| crystal | symmetry | case | method | remark | static ε_r | experiment |
|---|---|---|---|---|---|---|
| Cu2SiS2Te | Imm2, No. 44 | P = 16 GPa | GGA-PBEsol | doubtful | 13 | - |
| ZnCd2C3N6 | C2/m | +2% biaxial strain in the (010) plane, other dimensions held | r²SCAN | - | 19 | - |
| CsRbTe | P4/nmm, No. 129 | +3% equibiaxial strain in (001) | PBEsol+D3(BJ)-ATM | - | 6 | - |
| Na2CaGeCl6 | R3, No. 146 | -2.25% equibiaxial strain in (0001) | GGA-PBEsol | - | 11 | - |
| RbIrS2 | R3m, No. 160 | - | GGA-PBEsol | - | 11 | - |
| Na3Li3TePo2 | Imm2, No. 44 | - | r²SCAN | - | 9 | - |
| ordered CsBeBr2.5Cl0.5 | Cm, No. 8 | - | GGA-PBEsol | - | 6 | - |
| Sr2TlIO6 | R3, No. 146 | - | r²SCAN+D3(BJ) | - | 12 | - |
| double perovskite NaLa2TaO6 | - | -2.4% (010) biaxial strain, out-of-plane dimension fixed | GGA-PBEsol | - | 23 | - |
| KNa2POS3 | Cm, No. 8 | P = 1.5 GPa | GGA-PBEsol | doubtful: it relaxed to a cell whose proportions differ from the given one's by over 8% | 9 | - |
| LuInF4 | C2/c | - | r²SCAN | - | 17 | - |
| Ba2ZrPbO6 | Fm-3m, No. 225 | ε_[111] = +0.5%, uniaxial | r²SCAN | - | 38 | - |
| NaGaSeTe | I212121, No. 24 | - | GGA-PBEsol | - | 10 | - |
| ordered Sc0.5In0.25Al0.25N | C2/m, No. 12 | - | GGA-PBEsol | - | 42 | - |
| LaCoPoO6 | P312 | +4.5% biaxial strain in the (0001) plane | r²SCAN | doubtful | 18 | - |
| AuAlS2 | P63/mmc | - | GGA-PBEsol | - | 11 | - |
| Fr2AgInCl6 | Fm-3m, No. 225 | - | r²SCAN | - | 8 | - |
| ordered Sc0.5Al0.5N | I41/amd, No. 141 | - | GGA-PBEsol | doubtful | 73 | - |
| SnZrCl6 | R-3, No. 148 | - | GGA-PBEsol | - | 38 | - |
| ScInO3 | Pna21 | - | r²SCAN+D3(BJ)-ATM | - | 18 | - |
| LuAsO4 | P4/nbm, No. 125 | - | GGA-PBEsol | - | 13 | - |
| SrLa2Se2F4 | I4/mmm | - | r²SCAN | - | 14 | - |
| ZnHfO3 | R3c, No. 161 | ε_[1-100] = +1.5%, uniaxial | GGA-PBEsol | doubtful: two programs disagree under PBEsol | 32 | - |
| 9R-ZnS | R3m | - | SG4 | - | 9 | ZnS (phase not stated): static permittivity 8.7 |
| K3Lu3Se2S4 | C2/m, No. 12 | - | GGA-PBEsol | - | 13 | - |
| AuBiO2 | C2/m | - | GGA-PBEsol | - | 26 | - |
| MgSnF6 | R-3, No. 148 | - | r²SCAN+D3(BJ) | - | 5 | - |
| CaWO4 | P2/c, No. 13 | +1.6% equibiaxial strain in (100) | GGA-PBEsol | - | 14 | unstrained CaWO4 (I41/a): static permittivity 10 (ceramic, microwave frequency, sintered 1150 C) |
| Rb2PtSe2 | Immm | - | GGA-PBEsol | - | 10 | - |
| Ga2SiS | I-42d, No. 122 | - | r²SCAN | - | 14 | - |
| Sr2CdC3N6 | C2/m, No. 12 | - | GGA-PBEsol | - | 10 | - |
| Ba2CaF6 | Immm, No. 71 | - | GGA-PBEsol | - | 10 | - |